When AlAsO3 (space group R-3, rhombohedral) is calculated with r2SCAN0, the calculated band gap is 6.22 eV.
When CsSbSe2 (space group P2_1/c, monoclinic) is calculated with HSE06, the calculated band gap is 1.92 eV.
When Ra3Al3N5 (space group C2/c) is calculated with HSE06, the calculated band gap is 2.32 eV.
We ran r2SCAN on InCa2PN4 (space group Pmn2_1, orthorhombic) and found that its calculated band gap is 1.30 eV.
We ran HSE06 on Si8Te7Se (space group R3m) and found that its calculated band gap is 0.10 eV.
When cubic NbKO3 is calculated with B3LYP, the calculated band gap is 3.17 eV.
We ran HSE06 on Sr2Sb2O7 (space group Imma, orthorhombic) and found that its calculated band gap is 3.34 eV. In the lab, it shows a band gap of 4.0 eV (weberite).
When Sc4Sr3O9 (space group R3, rhombohedral) is calculated with HSE06, the calculated band gap is 5.13 eV.
When HfPbS3 (space group Pnma, orthorhombic) is calculated with HSE06, the calculated band gap is 2.16 eV.
We ran HSE06 on LuSF (space group R-3m) and found that its calculated band gap is 3.41 eV.
When post-titanite CaGe2O5 is calculated with HSE06, the calculated band gap is 4.88 eV.
We ran r2SCAN on A-site-ordered perovskite Fe4Cu3NdO12 (remark: 4f levels left out) and found that its calculated band gap is 0.00 eV.
When rock-salt BaO (space group Fm-3m, cubic) is calculated with PBE0, the calculated band gap is 4.03 eV. When BaO (Fm-3m) is measured, the band gap is 3.8 eV (cubic, 300 K).
When Sn2Cd2AsP3 (space group C2, monoclinic) is calculated with an optimally tuned hybrid with spin-orbit coupling, the calculated band gap is 0.87 eV.
When Ho2C2Te (space group C2/c, monoclinic) is calculated with HSE06 (remark: 4f levels left out), the calculated band gap is 0.00 eV.
When CaCN2 (space group R-3m, rhombohedral) is calculated with r2SCAN, the calculated band gap is 3.96 eV.
We ran HSE06 with spin-orbit coupling on Hg4MgTe5 (space group I-4, tetragonal) and found that its calculated band gap is 0.34 eV.
When Bi2Mn2Ba (space group P-3m1, trigonal) is calculated with HSE06, the calculated band gap is 0.81 eV.
We ran r2SCAN on Y3SbSe2 (space group P-3m1, trigonal) and found that its calculated band gap is 0.00 eV.
When Hg2Mg2TeSe3 (space group C2, monoclinic) is calculated with HSEsol, the calculated band gap is 1.50 eV.
We ran DD-r2SCANH with spin-orbit coupling on Cu3LuS3 (space group R-3, rhombohedral) and found that its calculated band gap is 2.46 eV. When Cu3LuS3 (trigonal, P-3) is measured, the band gap is 1.5 eV (thermal gap from conductivity).
When BiZnO3 (space group R3) is calculated with DD-RSH-CAM with spin-orbit coupling, the calculated band gap is 1.99 eV.
We ran r2SCAN on InNi6Sc12 (space group Im-3, cubic) and found that its calculated band gap is 0.00 eV.
When ZnNa2SiO4 (space group Pc, monoclinic) is calculated with r2SCANh, the calculated band gap is 4.81 eV.
When Cs2Se5 (space group P212121) is calculated with DD-RSH-CAM with spin-orbit coupling, the calculated band gap is 2.28 eV.
When W2InRbO8 (space group P-3m1, trigonal) is calculated with DD-r2SCANH with spin-orbit coupling, the calculated band gap is 8.45 eV.
We ran HSE06 on AuLi3O3 (space group P4_2/mnm, tetragonal) and found that its calculated band gap is 3.62 eV.
We ran r2SCAN on NbCu3O4 (space group I-42m, tetragonal) and found that its calculated band gap is 0.00 eV.
We ran HSE06 on CdMg2Se3 (space group Cmc2_1, orthorhombic) and found that its calculated band gap is 2.98 eV.
We ran HSE06+D3 on SnHfO3 (space group R-3, rhombohedral) and found that its calculated band gap is 2.92 eV.
We ran r2SCAN on wurtzite-stannite ZnCu2GeS4 and found that its calculated band gap is 0.88 eV. Measurements on it find a band gap of 2.1 eV (orthorhombic).
When CaV2O(PO4)2 (space group Pnma) is calculated with r2SCAN+U, the calculated band gap is 0.92 eV.